Formula  Symmetry  System  Functional  Result
cubic perovskite BaNbO3  Pm-3m, cubic  -  PET-OMAD-S (machine-learned potential)  shear modulus (Hill average) 91.13 GPa; Young's modulus (Hill average) 233.5 GPa; elastic constant C11 336.8 GPa; elastic constant C12 98.55 GPa; elastic constant C44 76.10 GPa; Poisson's ratio (Hill average) 0.281
LiCu2Si  Fm-3m, cubic  at 5 GPa  PET-OMAD-S (machine-learned potential)  shear modulus (Hill average) 57.52 GPa; Young's modulus (Hill average) 150.4 GPa; elastic constant C11 158.4 GPa; elastic constant C12 116.3 GPa; elastic constant C44 109.6 GPa; Poisson's ratio (Hill average) 0.308
NaTlSe2  P-6m2, hexagonal  -  GGA-PBEsol  shear modulus (Hill average) 9.81 GPa; Young's modulus (Hill average) 26.32 GPa; elastic constant C11 33.22 GPa; elastic constant C12 20.90 GPa; elastic constant C13 22.83 GPa; elastic constant C33 58.22 GPa
Ti2Fe3P2  R3m  -  PET-OMat-S (machine-learned potential)  shear modulus (Hill average) 108.5 GPa; Young's modulus (Hill average) 276.4 GPa; elastic constant C11 361.5 GPa; elastic constant C12 133.2 GPa; elastic constant C13 134.7 GPa; elastic constant C33 312.9 GPa
Hf6W3Pd2Au  Cmmm, orthorhombic  -  PET-MAD-S 1.6 (machine-learned potential)  shear modulus (Hill average) 53.24 GPa; Young's modulus (Hill average) 142.2 GPa; highest zone-centre vibration of the computed cell 172.7 cm⁻¹; energy of mixing from Hf2WPd and Hf2WAu in the P4/mmm structure 1.318 meV/atom; Poisson's ratio (Hill average) 0.336; longitudinal speed of sound in a polycrystal 3.746 km/s
Ti2NbGe6  C222, orthorhombic  -  PET-MAD-S 1.6 (machine-learned potential)  shear modulus (Hill average) 87.67 GPa; Young's modulus (Hill average) 210.5 GPa; Poisson's ratio (Hill average) 0.200; longitudinal speed of sound in a polycrystal 5.676 km/s; transverse speed of sound in a polycrystal 3.474 km/s; elastic Debye temperature 454.5 K
YAlPAs  Cc  -  GGA-PBEsol  shear modulus (Hill average) 37.69 GPa; Young's modulus (Hill average) 94.78 GPa; Poisson's ratio (Hill average) 0.257; longitudinal speed of sound in a polycrystal 5.186 km/s; transverse speed of sound in a polycrystal 2.964 km/s; elastic Debye temperature 352.8 K
Cu2MoBr6  R-3, rhombohedral  -  HSE06+D3(BJ)  shear modulus (Hill average) 10.75 GPa; Young's modulus (Hill average) 28.26 GPa; elastic constant C11 53.89 GPa; elastic constant C12 27.89 GPa; elastic constant C13 9.51 GPa; elastic constant C33 36.93 GPa
Cs3K3TeS2Se3  R3, rhombohedral  -  PET-MAD-S 1.6 (machine-learned potential)  shear modulus (Hill average) 7.64 GPa; Young's modulus (Hill average) 19.51 GPa; elastic constant C11 26.01 GPa; elastic constant C12 13.60 GPa; elastic constant C13 8.03 GPa; elastic constant C33 22.01 GPa
ordered Mg0.25Cd0.25Zn0.5O  I-4m2, tetragonal  -  MACE-MPA-0 (machine-learned potential)  shear modulus (Hill average) 60.06 GPa; Young's modulus (Hill average) 158.7 GPa; elastic constant C11 202.3 GPa; elastic constant C12 106.5 GPa; elastic constant C13 122.7 GPa; elastic constant C33 233.5 GPa
Fr2KLuI6  Fm-3m, cubic  -  LDA  shear modulus (Hill average) 5.38 GPa; Young's modulus (Hill average) 14.55 GPa; elastic constant C11 40.18 GPa; elastic constant C12 4.69 GPa; elastic constant C44 1.69 GPa
Li2InO2F  P-3m1  -  GGA-PBEsol  shear modulus (Hill average) 43.89 GPa; Young's modulus (Hill average) 112.9 GPa; elastic constant C11 202.7 GPa; elastic constant C12 71.25 GPa; elastic constant C13 36.83 GPa
3R-AgGaO2  -  -  r²SCAN  shear modulus (Hill average) 48.51 GPa; Young's modulus (Hill average) 132.2 GPa; elastic constant C11 258.4 GPa; elastic constant C12 92.98 GPa; elastic constant C13 80.74 GPa; elastic constant C33 450.9 GPa
ordered Mg0.5Zn0.5SnSe1.5Te0.5  Cm, monoclinic  -  MACE-MPA-0 (machine-learned potential)  shear modulus (Hill average) 12.29 GPa; Young's modulus (Hill average) 31.26 GPa; highest zone-centre vibration of the computed cell 231.3 cm⁻¹; Poisson's ratio (Hill average) 0.272; longitudinal speed of sound in a polycrystal 2.801 km/s; transverse speed of sound in a polycrystal 1.569 km/s
ScAl4Sb3P2  P1, triclinic  -  PET-OMat-S (machine-learned potential)  shear modulus (Hill average) 21.49 GPa; Young's modulus (Hill average) 57.08 GPa; highest zone-centre vibration of the computed cell 389.2 cm⁻¹; energy of mixing from ScAl4P5 and ScAl4Sb5 in the I-4 structure 29.00 meV/atom; Poisson's ratio (Hill average) 0.328; longitudinal speed of sound in a polycrystal 4.853 km/s
LaPdGaSi  R3m, rhombohedral  -  PET-OMAD-S (machine-learned potential)  shear modulus (Hill average) 34.52 GPa; Young's modulus (Hill average) 92.25 GPa; elastic constant C11 157.1 GPa; elastic constant C12 79.57 GPa; elastic constant C13 70.39 GPa; elastic constant C33 108.9 GPa
Ta2AlB  P63/mmc  -  PET-OMat-S (machine-learned potential)  shear modulus (Hill average) 107.5 GPa; Young's modulus (Hill average) 265.2 GPa; elastic constant C11 286.5 GPa; elastic constant C12 96.68 GPa; elastic constant C13 111.2 GPa; elastic constant C33 285.5 GPa
Cu2IrHg  P4/mmm, tetragonal  -  PET-OMAD-S (machine-learned potential)  shear modulus (Hill average) 59.85 GPa; Young's modulus (Hill average) 161.7 GPa; elastic constant C11 243.2 GPa; elastic constant C12 158.6 GPa; elastic constant C13 155.3 GPa; elastic constant C33 205.6 GPa
FeCo3Ni2Zn2N2  Fmmm, orthorhombic  -  PET-OMat-S (machine-learned potential)  shear modulus (Hill average) 82.60 GPa; Young's modulus (Hill average) 211.4 GPa; highest zone-centre vibration of the computed cell 688.5 cm⁻¹; Poisson's ratio (Hill average) 0.280; longitudinal speed of sound in a polycrystal 5.824 km/s; transverse speed of sound in a polycrystal 3.221 km/s
In2BP3  I-4m2  -  PET-OMAD-S (machine-learned potential)  shear modulus (Hill average) 37.27 GPa; Young's modulus (Hill average) 97.58 GPa; elastic constant C11 138.8 GPa; elastic constant C12 43.14 GPa; elastic constant C13 64.11 GPa; elastic constant C33 151.4 GPa
K5H3F2  C2/m, monoclinic  -  PET-MAD-S 1.6 (machine-learned potential)  shear modulus (Hill average) 14.75 GPa; Young's modulus (Hill average) 35.66 GPa; Poisson's ratio (Hill average) 0.209; longitudinal speed of sound in a polycrystal 4.582 km/s; transverse speed of sound in a polycrystal 2.780 km/s; elastic Debye temperature 333.8 K
V3Mn  Cmmm, orthorhombic  -  PET-OMat-S (machine-learned potential)  shear modulus (Hill average) 54.76 GPa; Young's modulus (Hill average) 150.0 GPa; Poisson's ratio (Hill average) 0.369; longitudinal speed of sound in a polycrystal 6.232 km/s; transverse speed of sound in a polycrystal 2.835 km/s; elastic Debye temperature 408.3 K
Zr2V2CN3  Cmmm, orthorhombic  -  PET-OMat-S (machine-learned potential)  shear modulus (Hill average) 147.6 GPa; Young's modulus (Hill average) 366.3 GPa; Poisson's ratio (Hill average) 0.241; longitudinal speed of sound in a polycrystal 8.184 km/s; transverse speed of sound in a polycrystal 4.780 km/s; elastic Debye temperature 712.4 K
BaAu3B2  P6/mmm, hexagonal  -  PET-MAD-S 1.6 (machine-learned potential)  shear modulus (Hill average) 32.65 GPa; Young's modulus (Hill average) 89.75 GPa; elastic constant C11 170.5 GPa; elastic constant C12 99.29 GPa; elastic constant C13 89.03 GPa; elastic constant C33 177.4 GPa
MoVAl6  P4/mmm  -  PET-MAD-S 1.6 (machine-learned potential)  shear modulus (Hill average) 92.18 GPa; Young's modulus (Hill average) 223.3 GPa; elastic constant C11 216.8 GPa; elastic constant C12 129.6 GPa; elastic constant C13 48.48 GPa; elastic constant C33 273.2 GPa
Pb2MgS3  P-3m1, trigonal  -  PET-OMat-S (machine-learned potential)  shear modulus (Hill average) 29.53 GPa; Young's modulus (Hill average) 75.60 GPa; elastic constant C11 83.82 GPa; elastic constant C12 36.08 GPa; elastic constant C13 44.19 GPa; elastic constant C33 103.8 GPa
TaTi3C4  Pm-3m, cubic  -  MACE-MPA-0 (machine-learned potential)  shear modulus (Hill average) 220.0 GPa; Young's modulus (Hill average) 530.2 GPa; elastic constant C11 649.7 GPa; elastic constant C12 124.5 GPa; elastic constant C44 195.4 GPa; Poisson's ratio (Hill average) 0.205
CaAlPO  P6_3mc, hexagonal  -  PET-MAD-S 1.6+D3(BJ) (machine-learned potential)  shear modulus (Hill average) 50.34 GPa; Young's modulus (Hill average) 126.2 GPa; elastic constant C11 160.6 GPa; elastic constant C12 55.53 GPa; elastic constant C13 52.65 GPa; elastic constant C33 128.1 GPa
CaAl2S4  I422, tetragonal  -  PET-MAD-S 1.6 (machine-learned potential)  shear modulus (Hill average) 25.01 GPa; Young's modulus (Hill average) 62.81 GPa; elastic constant C11 57.17 GPa; elastic constant C12 33.31 GPa; elastic constant C13 19.15 GPa; elastic constant C33 146.5 GPa
Pd2Au2Zn  I4/mmm  -  PET-OMAD-S (machine-learned potential)  shear modulus (Hill average) 44.04 GPa; Young's modulus (Hill average) 121.4 GPa; elastic constant C11 211.9 GPa; elastic constant C12 131.2 GPa; elastic constant C13 155.5 GPa; elastic constant C33 193.8 GPa
YScSe2  R3m, rhombohedral  -  PET-MAD-S 1.6 (machine-learned potential)  shear modulus (Hill average) 50.42 GPa; Young's modulus (Hill average) 125.7 GPa; elastic constant C11 136.8 GPa; elastic constant C12 41.39 GPa; elastic constant C13 61.95 GPa; elastic constant C33 140.9 GPa
LiMgP  R-3m, rhombohedral  -  PBEsol+D3(BJ)  shear modulus (Hill average) 41.78 GPa; Young's modulus (Hill average) 100.6 GPa; elastic constant C11 121.1 GPa; elastic constant C12 34.04 GPa; elastic constant C13 23.75 GPa